Calculated properties

| Compound | Space group | Case | Method | Result |
|---|---|---|---|---|
| GdNiPb2 | P4/nmm | on the lattice of GdNiSb2 | r2SCAN | density of states within about 0.2 eV of the Fermi energy 0.617 states/eV per atom; DOS spin polarization near EF -23.19 %; highest spin moment of any atom 6.833 μB |
| ScTe | P63/mmc | - | GAM | density of states within about 0.2 eV of the Fermi energy 0.638 states/eV per atom |
| Au3Ni4In2 | C2/m | +1% biaxial strain in the (001) plane | r2SCAN | density of states within about 0.2 eV of the Fermi energy 0.539 states/eV per atom; E_strained − E_unstrained 2.142 meV per atom; mean in-plane stress σ∥ (positive = tensile) 2.212 GPa |
| Ba4PdCuZn2 | P-6m2 | - | HSE06+D3(BJ) | density of states within about 0.2 eV of the Fermi energy 0.867 states/eV per atom |